Computed values

## amorphous Si3N4 with 4.3 NH2 and 4.3 NH per nm², MoCl5 adsorbed on a full inhibitor layer of acetic acid (bound by AcOH + NH2* → C2H3O2* + NH3; 4.3 per nm²), 1.16 nm² cell
r2SCAN+rVV10 results
remark: one patch of a glass that a learned potential made; the slab has a lower form
smallest separation between an Mo atom of the molecule and an O atom of an inhibitor: 2.23 Å
height of the precursor Mo atom above the topmost heavy atom of the undisturbed layer: 2.3 Å
net QTAIM (Bader) charge of the adsorbed species: -0.08 e